RPBE//rev-vdW-DF2 gives SiCl2CH3 adsorbed on the Mo(110) surface (remark: the same calculation in rev-vdW-DF2 missed its lab check; some starts fell apart, so it may be short-lived) a reaction energy of formation from gaseous CH4, SiH4, HCl and H2 of -2.16 eV. RPBE//rev-vdW-DF2 gives SiH3SiH2 adsorbed on Ru(0001) precovered with 1.9 acac per nm² (1.59 nm² cell, acac: acetylacetonate) (remark: the same calculation in rev-vdW-DF2 missed its lab check on clean surfaces; an adsorbate has partly split; an adsorbed state may be short-lived) a formation energy with SiH4(g) and H2(g) as reference states of -2.93 eV. DFT-HSE06 gives C_i near the SiO2/4H-SiC interface on the polar c-plane faces (0.9 Å into the amorphous SiO2 from interface 1, the Si face, (0001), of 4H-SiC against SiO2, bonded to 1 C + 1 O + 1 Si at charge +2, bonded to 1 C + 2 Si at charge -2, Fermi level at the VBM of 4H-SiC, against graphite) (remark: one site in one model; the defect moves or rebonds away from this site; not checked against measurements) a ΔHf (q = +2) of -0.98 eV, a ΔHf (q = 0) of 1.62 eV, a ΔHf (q = -1) of 3.95 eV and a ΔHf (q = -2) of 7.06 eV. r²SCAN+rVV10//rev-vdW-DF2 gives BHCl adsorbed on the Cu(111) surface (remark: the same calculation in rev-vdW-DF2 missed its lab check) a formation energy w.r.t. BH3(g) + HCl(g) + H2(g) of -1.67 eV.